First-principles data

Calculations on lithium barium phosphate (space group No. 159) with r2SCAN yield an electron density of states mass of 0.58 m_e, an effective density of conduction states at 300 K of 1.1e+19 per cm³, a distance to the next conduction band of 1.00 eV, a hole mass of 2.8 m_e, a hole density of states mass of 4.6 m_e and an effective density of valence states at 300 K of 2.5e+20 per cm³. Calculations on Zr5Nb2 (space group I4/mmm) with r2SCAN yield an electrons per atom (filled shells, Zr 4d) of 3.1, a band centre from the Fermi level (filled shells, Zr 4d) of -1.37 eV, an electrons per atom (filled shells, Nb 4d) of 4.3 and a band centre from the Fermi level (filled shells, Nb 4d) of -1.66 eV. Calculations on Ce3N4 (space group R-3m) with r2SCAN yield a mean electron mass of 21.00 electron masses. Calculations on the 99Ru Mössbauer effect in ZrTa3Ru4 (space group No. 47) with r2SCAN yield a mean isomer shift against Ru metal of 0.00 mm/s. Calculations on Ca2CuF6 (space group P42/mnm) with r2SCAN yield an energy of formation of -3.35 eV per atom. Calculations on Zr8C3N4 (space group No. 12) with r2SCAN yield an interband ε2 (0.5 eV) of 52, an interband ε2 (0.75 eV) of 44, an interband ε2 (1 eV) of 36, an interband ε2 (1.25 eV) of 26, an interband ε2 (1.5 eV) of 17 and an interband ε2 (2 eV) of 15. With r2SCAN, we obtain for CaRh2Zn2B (space group No. 123) an interband ε2 (3 eV) of 12 and an interband ε2 (5 eV) of 4.4. With HSE06, we obtain for Mn3PaO8 (space group No. 12) a calculated gap of one spin of 4.13 eV. With r2SCAN, we obtain for SrLa5F17 (space group No. 1) a mean Bader charge (Sr) of 1.74 e, a mean Bader charge (La) of 2.40 e and a mean Bader charge (F) of -0.81 e. Calculations on Fe2Ni5Pt4 (space group No. 12) with r2SCAN yield an energy of formation of -0.17 eV per atom. With r²SCAN shifted to the HSE06 gap, we obtain for CuInTiS3 (space group No. 11) a refractive index at long wavelengths of 3.69, an electronic permittivity of 13.6, a refractive index at 589 nm of 3.95, a birefringence at long wavelengths of 0.079, a birefringence at 589 nm of 0.182 and an onset of direct absorption at 1 per μm of 0.65 eV. Calculations on GaSn2Bi (space group No. 123) with r²SCAN+rVV10 yield a reflectance (450 nm) of 79 %, a reflectance (550 nm) of 79 %, a reflectance (633 nm) of 81 % and a reflectance (650 nm) of 82 %. Calculations on AcCoSbO6 (space group No. 5) with r²SCAN+U yield a sizes of spin moments (with spin-orbit coupling, Co) of 0.97 μB. Calculations on Ta2VAu2 (space group No. 139) with r2SCAN yield a calculated band gap of 0.00 eV. With HSE06, we obtain for TlHg2PdBr8 (space group No. 2) a calculated least direct gap of 0.73 eV and a calculated band gap with spin-orbit coupling of 0.67 eV. Calculations on CeRhSi2 (space group No. 63) with r2SCAN yield a states at the Fermi level of 0.91 per eV per atom. Calculations on Sr3Pt4In2 (space group No. 12) with r2SCAN yield a bulk modulus of 73 GPa. Calculations on Mg3NiAg2In3 (space group No. 189) with r2SCAN yield a resistivity times mean free path along worst axis of 14.4 ×10⁻¹⁶ Ω m². With r2SCAN, we obtain for sodium cadmium phosphate (space group No. 62) an electrons per atom (filled shells, Cd 4d) of 9.9, a band centre from the valence band top (filled shells, Cd 4d) of -6.00 eV, an electrons per atom (filled shells, P 3p) of 1.1, a band centre from the valence band top (filled shells, P 3p) of -4.72 eV, an electrons per atom (filled shells, O 2p) of 5.1 and a band centre from the valence band top (filled shells, O 2p) of -2.59 eV. Calculations on Cs3ZnCl5 (space group I4/mcm) with r²SCAN+rVV10 shifted to the HSE06 gap yield a refractive index at long wavelengths of 1.66, an electronic permittivity of 2.74, a refractive index at 589 nm of 1.68, a birefringence at long wavelengths of 0.001, a birefringence at 589 nm of 0.001 and a Abbe number of 49. With r2SCAN, we obtain for CaYZn2 (space group Fm-3m) a nearest neighbours (Ca–Zn) of 3.11 Å and a nearest neighbours (Y–Zn) of 3.11 Å. Calculations on RbCmO2 (space group No. 166) with r2SCAN yield a mean electron mass of 0.47 electron masses. Calculations on BaPd3Te2 (space group C2/m) with r2SCAN yield a mean interband ε2 from 800 to 2500 nm of 16. Calculations on CrB-type ZrNi with r2SCAN yield a reflectance (450 nm) of 50 %, a reflectance (550 nm) of 54 %, a reflectance (633 nm) of 55 % and a reflectance (650 nm) of 55 %.